When TiBr4 adsorbed on a full inhibitor layer of (dimethylamino)trimethylsilane (bound by SiMe3(NMe2) + H* → SiC3H9* + C2H7N; 2.8 per nm²) on amorphous SiO₂ film surface with an areal OH density of 4.1/nm² (in-plane cell area 1.45 nm²) is calculated with transition-state theory on ωB97M-V//r2SCAN+rVV10 (remark: not checked against measurements; one patch of a glass that a learned potential made; the slab has a lower form; with estimated vibrations), the 250 °C rate constant for desorption as the intact molecule, as log10(k/s⁻¹) is 12.7.

When tricarbonyl(trimethylenemethane)ruthenium adsorbed on a full inhibitor layer of benzoic acid (bound by PhCOOH → C7H5O2* + ½ H2; 5.6 per nm²) on pristine (100) surface of TiN (in-plane cell area 1.78 nm²) is calculated with transition-state theory on optB88-vdW//r2SCAN+rVV10 (remark: not checked against measurements; with estimated vibrations), the 150 °C rate constant for desorption as the intact molecule, as log10(k/s⁻¹) is 12.6.

We ran transition-state theory on optB88-vdW//r2SCAN+rVV10 on (1,3-cyclohexadiene)(methylcyclopentadienyl)iridium adsorbed on a full inhibitor layer of aniline (bound by aniline → C6H6N* + ½ H2; 5.4 per nm²), less one molecule per cell, on clean Cu(111) surface (in-plane cell area 1.48 nm²) (remark: not checked against measurements; with estimated vibrations) and found that its 150 °C rate constant for desorption as the intact molecule, as log10(k/s⁻¹) is 10.2, its 250 °C rate constant for desorption as the intact molecule, as log10(k/s⁻¹) is 11.7 and its 350 °C rate constant for desorption as the intact molecule, as log10(k/s⁻¹) is 12.8.

We ran transition-state theory on rev-vdW-DF2//r2SCAN+rVV10 on tricarbonyl(trimethylenemethane)ruthenium adsorbed on a full inhibitor layer of phenol (bound by phenol → C6H5O* + ½ H2; 2.5 per nm²) on clean Ru(0001) surface (in-plane cell area 1.57 nm²) (remark: not checked against measurements; with estimated vibrations) and found that its 150 °C rate constant for desorption as the intact molecule, as log10(k/s⁻¹) is 12.8.

We ran transition-state theory on ωB97M-V//r2SCAN+rVV10 on tricarbonyl(trimethylenemethane)ruthenium adsorbed on surface-chlorinated (1̄11)-oriented monoclinic HfO₂ carrying 2.3 terminally bound and 6.9 bridge-bonded Cl per nm² (in-plane cell area 1.31 nm²) (remark: not checked against measurements; includes the strain of a crowded layer) and found that its 150 °C rate constant for desorption as the intact molecule, as log10(k/s⁻¹) is 11.4 and its 250 °C rate constant for desorption as the intact molecule, as log10(k/s⁻¹) is 12.5.

We ran transition-state theory on optB88-vdW//r2SCAN+rVV10 on HfCl4 adsorbed on a full inhibitor layer of butylsilane (bound by SiH3(nBu) → SiC4H11* + ½ H2; 4.7 per nm²) on bare W(110) (1.48 nm² cell) (remark: not checked against measurements; with estimated vibrations) and found that its 150 °C rate constant for desorption as the intact molecule, as log10(k/s⁻¹) is 12.0 and its 250 °C rate constant for desorption as the intact molecule, as log10(k/s⁻¹) is 12.9.